First-principles data

Si dangling bond back-bonded to two N and one O near the Si4O5N2/Si(001) interface, 1.9 Å into the amorphous Si4O5N2 from interface 1, total charge 0, reaction: Si-H + H2S → Si-SH + H2 by RPBE + transition-state theory with a kT/h prefactor (remark: one path at one site in one model; an end point may not be fully relaxed; the products have a lower arrangement; not checked against measurements) -> log10 of the zero-point-corrected reverse rate per second (at 125 °C) -11.5, log10 of the zero-point-corrected reverse rate per second (at 400 °C) -1.3
O vacancy close to the GaN(0001)/Al2SiO5 interface, 0.8 Å into the amorphous Al2SiO5 from interface 1, the Ga face, (0001), of GaN against Al2SiO5, total charge +2, reaction: H in the O vacancy + H on a nearby anion → the vacancy + H2 by HISS + transition-state theory with a kT/h prefactor (remark: one path at one site in one model; not checked against measurements) -> log10 of the zero-point-corrected reverse rate per second (at 125 °C) 6.5, log10 of the zero-point-corrected reverse rate per second (at 400 °C) 9.3
O vacancy near the interface of SiO2 on the polar faces of GaN, 6.1 Å into the amorphous SiO2 from interface 1, the Ga face, (0001), of GaN against SiO2, total charge 0, reaction: Si-Si + a free H atom → Si• + H-Si, or a bridge of H by LC-ωPBE + transition-state theory with a kT/h prefactor (remark: one path at one site in one model; not checked against measurements) -> log10 of the zero-point-corrected reverse rate per second (at 125 °C) -11.5, log10 of the zero-point-corrected reverse rate per second (at 400 °C) -1.3
single O vacancy near where noncrystalline Al2O3 meets the (001) face of SnO, 2.7 Å into the amorphous Al2O3 from interface 1, total charge 0, reaction: the O vacancy + H2 → 2 H on its cations by r²SCAN+rVV10 + transition-state theory with a kT/h prefactor (remark: one path at one site in one model; the products have a lower arrangement; not checked against measurements) -> log10 of the zero-point-corrected reverse rate per second (at 125 °C) -5.8, log10 of the zero-point-corrected reverse rate per second (at 400 °C) 2.1
a Si dangling bond (backed by two Si and one O) near the interface of HfO2 on Si(001), 0.4 Å into the Si from interface 1, the upper (001) face of Si against HfO2, total charge 0, reaction: Si• + NH3 → Si-NH2 + H by LC-ωPBE + transition-state theory with a kT/h prefactor (remark: one path at one site in one model; the bonds that change differ from those named; the released atom ends up bonded, not free; the products have a lower arrangement; not checked against measurements) -> log10 of the zero-point-corrected reverse rate per second (at 125 °C) 6.8, log10 of the zero-point-corrected reverse rate per second (at 400 °C) 9.5
O vacancy near the SiO2/4H-SiC interface on the polar basal-plane faces, 3.5 Å into the amorphous SiO2 from interface 1, the Si face, (0001), of 4H-SiC against SiO2, total charge 0, reaction: Si-Si + a free H atom → Si• + H-Si, or a bridge of H by LC-ωPBE + transition-state theory with a kT/h prefactor (remark: one path at one site in one model; the products have a lower arrangement; not checked against measurements) -> log10 of the zero-point-corrected reverse rate per second (at 125 °C) -12.1, log10 of the zero-point-corrected reverse rate per second (at 400 °C) -1.7
germanium dangling bond with two Ge neighbors and one O neighbor, near the interface between Ge(001) and HfO2, 0.4 Å into the Ge from interface 2, the lower (001) face of Ge against HfO2, total charge -1, reaction: Ge-H + H in a bond of the channel → bare Ge + H2 by r²SCAN + transition-state theory with a kT/h prefactor (remark: one path at one site in one model; the bonds that change differ from those named; may include a change elsewhere in the stack; an end point may not be fully relaxed; the products have a lower arrangement; not checked against measurements) -> log10 of the zero-point-corrected reverse rate per second (at 125 °C) -2.0, log10 of the zero-point-corrected reverse rate per second (at 400 °C) 4.3
missing O atom near the interface of SiO2 on a relaxed Si0.25Ge0.75(001) substrate, 0.1 Å into the Si0.25Ge0.75 from interface 1, total charge 0, reaction: Si-Si + H2 → Si-H + H-Si by HISS + transition-state theory with a kT/h prefactor (remark: one path at one site in one model; may include a change elsewhere in the stack; not checked against measurements) -> log10 of the zero-point-corrected reverse rate per second (at 125 °C) -15.8, log10 of the zero-point-corrected reverse rate per second (at 400 °C) -3.9
silicon dangling bond with two Si neighbors and one O neighbor, near the interface between Si(001) and HfSiO4, 0.6 Å into the Si from interface 2, the lower (001) face of Si against HfSiO4, total charge 0, reaction: Si-Cl + H2O → Si-OH + HCl by HISS + transition-state theory with a kT/h prefactor (remark: one path at one site in one model; more than one step, with one saddle converged; not checked against measurements) -> log10 of the zero-point-corrected reverse rate per second (at 125 °C) 10.9, log10 of the zero-point-corrected reverse rate per second (at 400 °C) 12.0
single oxygen vacancy near the interface between (100)-oriented orthorhombic Hf0.5Zr0.5O2 and the amorphous Al2O3 beneath it, 2.3 Å into the amorphous Al2O3 from interface 1, total charge +1, reaction: H in the O vacancy → the vacancy + H on a nearby anion by HSE06 + transition-state theory with a kT/h prefactor (remark: one path at one site in one model; the products have a lower arrangement; not checked against measurements) -> log10 of the zero-point-corrected reverse rate per second (at 125 °C) 2.7, log10 of the zero-point-corrected reverse rate per second (at 400 °C) 7.1
single O vacancy near where noncrystalline Al2O3 meets the (11-20) face of ZnO, 2.1 Å into the amorphous Al2O3 from interface 1, total charge +2, reaction: H in the O vacancy + H on a nearby anion → the vacancy + H2 by HSE06 + transition-state theory with a kT/h prefactor (remark: one path at one site in one model; only one step of a longer route, starting from an intermediate; not checked against measurements) -> log10 of the zero-point-corrected reverse rate per second (at 125 °C) 8.6, log10 of the zero-point-corrected reverse rate per second (at 400 °C) 10.6
near-interface Ga dangling bond with three As back-bonds at HfO2/GaAs(110), 1.0 Å into the GaAs from interface 2, the lower (110) face of GaAs against HfO2, total charge 0, reaction: Ga• + NH3 → Ga-NH2 + H by LC-ωPBE + transition-state theory with a kT/h prefactor (remark: one path at one site in one model; the released atom ends up bonded, not free; not checked against measurements) -> log10 of the zero-point-corrected reverse rate per second (at 125 °C) -1.4, log10 of the zero-point-corrected reverse rate per second (at 400 °C) 4.7
Ge dangling bond back-bonded to three Ge atoms near the GeO2/Ge(001) interface, 1.5 Å into the Ge from interface 2, total charge -1, reaction: Ge-H + H in a bond of the channel → bare Ge + H2 by HSE06 + transition-state theory with a kT/h prefactor (remark: one path at one site in one model; the bonds that change differ from those named; may include a change elsewhere in the stack; the products have a lower arrangement; not checked against measurements) -> log10 of the zero-point-corrected reverse rate per second (at 125 °C) -3.6, log10 of the zero-point-corrected reverse rate per second (at 400 °C) 3.4
regular Al-O bond near the interface of amorphous Al2O3 on monolayer WSe2, 1.8 Å into the amorphous Al2O3 from interface 1, total charge 0, reaction: among the atoms of Al-O + H2, a step that breaks Al-O and H-H and forms Al-H, Al-O and O-H by HISS + transition-state theory with a kT/h prefactor (remark: one path at one site in one model; a more direct path may be much lower; an end point may not be fully relaxed; the path dips below its end; not checked against measurements) -> log10 of the zero-point-corrected reverse rate per second (at 125 °C) 2.2, log10 of the zero-point-corrected reverse rate per second (at 400 °C) 6.8
SiO2/Si0.75Ge0.25(110) strained to Si, Si dangling bond (backed by three Si, a centre of the Pb family) near the interface, 0.9 Å into the Si0.75Ge0.25 from interface 1, total charge 0, reaction: Si• + NH3 → Si-NH2 + H by HISS + transition-state theory with a kT/h prefactor (remark: one path at one site in one model; the bonds that change differ from those named; the released atom ends up bonded, not free; the products have a lower arrangement; not checked against measurements) -> log10 of the zero-point-corrected reverse rate per second (at 125 °C) 9.7, log10 of the zero-point-corrected reverse rate per second (at 400 °C) 11.2
twofold-coordinated N with a dangling bond (bonded to two Si) near the Si3N4/Si(001) interface, 3.0 Å into the amorphous Si3N4 from interface 1, total charge 0, reaction: N-H + H′2 → N-H′ + HH′ by HSE06 + transition-state theory with a kT/h prefactor (remark: one path at one site in one model; the products have a lower arrangement; not checked against measurements) -> log10 of the zero-point-corrected reverse rate per second (at 125 °C) -7.0, log10 of the zero-point-corrected reverse rate per second (at 400 °C) 1.4
V_O defect in the interface region of a-HfO2 on a-SiO2, interface model 2, 1.2 Å into the amorphous SiO2 from interface 1, total charge 0, reaction: Si-Si + HF → Si-F + H-Si by RPBE + transition-state theory with a kT/h prefactor (remark: one path at one site in one model; an end point may not be fully relaxed; may include a change elsewhere in the stack; the products have a lower arrangement; not checked against measurements) -> log10 of the zero-point-corrected reverse rate per second (at 125 °C) -6.4, log10 of the zero-point-corrected reverse rate per second (at 400 °C) 1.7
O vacancy near the SiO2/Si0.5Ge0.5(001) interface, Si0.5Ge0.5 coherently strained to Si, 5.7 Å into the amorphous SiO2 from interface 1, total charge 0, reaction: Si-Si + a free H atom → Si• + H-Si, or a bridge of H by RPBE + transition-state theory with a kT/h prefactor (remark: one path at one site in one model; not checked against measurements) -> log10 of the zero-point-corrected reverse rate per second (at 125 °C) 2.0, log10 of the zero-point-corrected reverse rate per second (at 400 °C) 6.7
an O vacancy near the interface of Al2O3 on cation-terminated In0.5Ga0.5As(001), 5.8 Å into the amorphous Al2O3 from interface 1, the upper cation-terminated (001) face of In0.5Ga0.5As against Al2O3, total charge 0, reaction: the O vacancy + H2 → 2 H on its cations by r²SCAN+rVV10 + transition-state theory with a kT/h prefactor (remark: one path at one site in one model; the H2 is bound to the site; not checked against measurements) -> log10 of the zero-point-corrected reverse rate per second (at 125 °C) -11.5, log10 of the zero-point-corrected reverse rate per second (at 400 °C) -1.3
O vacancy near the interface of amorphous SiO2 on monolayer MoS2, 4.5 Å into the amorphous SiO2 from interface 1, total charge +1, reaction: Si-H-Si → Si-Si + H on a nearby anion by HSE06+D3(BJ) + transition-state theory with a kT/h prefactor (remark: one path at one site in one model; the products have a lower arrangement; not checked against measurements) -> log10 of the zero-point-corrected reverse rate per second (at 125 °C) -5.7, log10 of the zero-point-corrected reverse rate per second (at 400 °C) 2.1
Si dangling bond bonded to two Si atoms and one Ge atom near the interface of a HfO2/SiO2 gate stack on strained Si0.75Ge0.25(001), Si0.75Ge0.25 at the in-plane lattice constant of Si, 0.4 Å into the Si0.75Ge0.25 from interface 1, the upper (001) face of Si0.75Ge0.25 against SiO2, total charge 0, reaction: Si-H + HF → Si-F + H2 by HISS + transition-state theory with a kT/h prefactor (remark: one path at one site in one model; not checked against measurements) -> log10 of the zero-point-corrected reverse rate per second (at 125 °C) -20.7, log10 of the zero-point-corrected reverse rate per second (at 400 °C) -6.8